Computed values

crystal  space group  case  method  V/N [Å³ per atom]
RuCoNi₂Si₈  Cm  +2% uniaxial strain along [100]  DFT-PBEsol  13.3